Task: estimate the r2SCAN result for a (01-12)-oriented HgSn(BO3)2 surface (R-3, rhombohedral).
Answer: Ead (intact H2, r2SCAN) -0.09 eV

Q: What does r2SCAN give for Al4B6O15 (R3)?
A: The ε_elec from r2SCAN is 2.59.